Calculated properties

Task: estimate the PET-OMat-S (machine-learned potential) result for tetragonal Pt$_{2}$AgCu$_{2}$ (space group I4mm).
Answer: bulk modulus B$_{0}$ 160 GPa

Q: What does r2SCAN give for trigonal V$_{2}$PdAuS$_{4}$ (space group P312) (+1% axial strain in the [0001] direction)?
A: The V/N is 16 A^3/atom.

Task: estimate the HSE06 result for cubic Au$_{3}$Si (space group Pm$\bar{3}$m).
Answer: V/N 17 A^3/atom

Q: What does MACE-MPA-0 (machine-learned potential) give for monoclinic La$_{4}$GePTe$_{2}$ (space group P2/m)?
A: The V/N is 32 A^3/atom.

Task: estimate the r²SCANh result for triclinic MgGa$_{2}$SSe$_{3}$ (space group P1) (-1% axial strain in the [001] direction).
Answer: theoretical smallest valence-to-conduction band gap at the same k-point 3.171 eV

Task: estimate the HSE06+D3 result for monoclinic C$_{3}$H$_{9}$ClSi (space group P2$_{1}$/m) ((100) biaxial strain, ε = +3%).
Answer: m$_{e}$* 0.55 m_0

Task: estimate the MACE-MPA-0+D3(BJ) (machine-learned potential) result for trigonal CdAl$_{2}$SnO$_{6}$ (space group P$\bar{3}$m1) ((0001) biaxial strain, ε = +1%).
Answer: V/N 12 A^3/atom

Q: What does N12 give for rhombohedral PdSnF$_{6}$ (space group R$\bar{3}$m)?
A: The V/N is 13 A^3/atom.

Q: What does PBEsol give for rhombohedral CoAg (space group R$\bar{3}$m) (ferromagnetic)?
A: The magnetic moment is 0.9 μB per atom.

Q: What does HSE06 give for tetragonal Ti$_{3}$Ga$_{2}$ (space group P4/mbm)?
A: The V/N is 16 A^3/atom.

Q: What does rev-vdW-DF2 give for monoclinic Pd$_{2}$Cu$_{2}$Sn (space group C2/m) (+3% equibiaxial strain in (001), other strain components zero)?
A: The theoretical energy gap is 0.0 eV.

Task: estimate the SCAN+rVV10 result for tetragonal Ca$_{2}$ScAg$_{4}$Ge$_{3}$ (space group P$\bar{4}$m2).
Answer: formation energy from the elements -0.4 eV/atom